First-principles data

[r2SCAN] O3RbTi(120) surface in No. 2: surface energy γ = 0.40 J/m2
[r2SCAN] Cu3LiPt5(100) surface in No. 47: surface energy γ = 1.72 J/m2
[r2SCAN] MnAuS2 in P-6m2, (10-12) surface: surface energy γ = 0.72 J/m2
[r2SCAN+rVV10] Pb2MgZn7Sn2O8 in P1, (001) surface: surface energy γ = 0.43 J/m2
[r2SCAN] ClO5YZr2(100) surface in No. 14: surface energy γ = 0.06 J/m2
[r2SCAN+rVV10] Ba5Hg3O(001) surface in No. 123: surface energy γ = 0.35 J/m2
[r2SCAN+rVV10] O8TeTh3(111) surface in No. 8 (remark: may be polar): surface energy γ = 1.09 J/m2
[r2SCAN] RhSn4(110) surface in No. 142: surface energy γ = 0.73 J/m2
[PBEsol] S4SiTh(100) surface in No. 88: surface energy γ = 0.42 J/m2
[r2SCAN] La3Cu4Sn4 in Immm, (114) surface (remark: perhaps lowered by a distortion): surface energy γ = 0.94 J/m2
[r2SCAN] CoO3Sc perovskite(121) surface, nonmagnetic calculation: surface energy γ = 1.82 J/m2
[r2SCAN] Zn9B2N8 in P213, (110) surface: surface energy γ = 0.85 J/m2
[r2SCAN] Cu2GeHgS3Se(001) surface in No. 8 (remark: may be polar): surface energy γ = 0.79 J/m2
[r2SCAN] B2 cobalt aluminide(211) surface in No. 221: surface energy γ = 2.72 J/m2
[r2SCAN] O7Pm2Zr2 pyrochlore(111) surface (remark: may be polar): surface energy γ = 1.65 J/m2
[r2SCAN] AgCd2Ga2LiS6(010) surface in No. 7: surface energy γ = 0.41 J/m2
[r2SCAN] NbO10V3(010) surface in No. 31: surface energy γ = 0.42 J/m2
[r2SCAN] AcRhGe3 in Pm-3n, (100) surface: surface energy γ = 0.73 J/m2
[r2SCAN] FeGa7Ni24(111) surface in No. 221: surface energy γ = 1.90 J/m2
[r2SCAN] Hf2Pt2AlSb in P-4m2, (101) surface: surface energy γ = 1.69 J/m2
[r2SCAN] BNbW2(150) surface in No. 63: surface energy γ = 3.69 J/m2
[r2SCAN+rVV10] Cd6Te5S in P31m, (10-10) surface: surface energy γ = 0.34 J/m2
[r2SCAN] Hf7O16Pd(010) surface in No. 15: surface energy γ = 1.54 J/m2
[r2SCAN] La2PbS4(100) surface in No. 122, alternate slab termination (remark: may be polar): surface energy γ = 0.73 J/m2